With r²SCAN, we obtain for Ta2V2N3 (space group Fmmm, #69) (remark: doubtful) an excess enthalpy over a mechanical mixture of I4/mmm V4N3 and I4/mmm Ta4N3 of 17.44 meV/atom.